Calculated properties

perovskite BaTiO3 with 4 Ca for Ba and 4 Hf for Ti in 8 formula units, one quasi-random cell, stress-free, space group P1, pseudocubic axes a ≤ b ≤ c / PBEsol (remark: not checked against measurements; the perovskite cell's tilts and polarity may come from its cation order) / largest cell-angle deviation Δθ_max from 90°: 0.1 deg
Be-doped rock-salt MgO (4 Be replacing Mg in 16 formula units), one quasi-random cell, (001) film clamped to the lattice of NbN, space group P1, pseudocubic axes a ≤ b / LDA (remark: not checked against measurements; the rock-salt cell is far from its ideal form) / largest cell-angle deviation Δθ_max from 90°: 1.5 deg
neodymium-doped TiO2 anatase (2 Nd in place of titanium and 1 vacant oxygen site in 16 formula units), lowest arrangement found, stress-free, space group P1, the ideal anatase cell's axes a ≤ b / r2SCAN+rVV10 (remark: not checked against measurements; the anatase cell is partly reconstructed; functionals give different space groups) / largest cell-angle deviation Δθ_max from 90°: 1.5 deg